DFT results

WC gives Pb3CdSn2TeSe5 in Cmmm (remark: doubtful: it includes the strain energy of another functional's geometry) a mixing energy relative to Pb3CdSn2Te6 and Pb3CdSn2Se6 in the Cmmm structure of 11.71 meV per atom.